crystal & space group & functional & remark & mean electron effective mass [m_e] \\
\hline
LuLaK₂S₄ & C2/m, #12 & DFT (r2SCAN) & doubtful & 0.64 \\